With rev-vdW-DF2, we obtain for SiI2N(CH3)2 on the Si/Ti-terminated (0001) surface of Ti5Si3 (remark: this method missed its lab check; the program warned about an electronic state; some starts fell apart, so it may be short-lived) a ΔE_form against gas-phase CH4, NH3, SiH4, HI and H2 of -3.62 eV.
With rev-vdW-DF2 on r²SCAN+rVV10 geometries, we obtain for one HF molecule in Si28B6P4O75 model of BPSG with three B and two P for every 14 Si (at one cell's bottleneck, in a ring of 7 Si, 1 B, 3 P and 11 O atoms, centred 2.33 Å from the nearest atom of the undisturbed glass, closest contact H to O 1.65 Å) (remark: not checked against measurements; the glass is a bond-switching model; for the intact gas, which may also react with the glass) a permeation barrier (highest point on the lowest-barrier path through the glass, relative to the free gas) of -0.05 eV and a migration energy E_m (deepest site to the peak of the lowest-barrier path across the glass) of 0.73 eV.